Calculated properties

1. O vacancy with 2 N in place of 2 O beside it near the interface of amorphous HfO2 on amorphous In2O3, 5.4 Å into the amorphous HfO2 from interface 1: HISS (remark: one site in one model; shallow levels aren't counted; the defect moves or rebonds away from this site; includes a wider rearrangement of the stack) equilibrium charge state over the entire bandgap of amorphous In2O3 4 e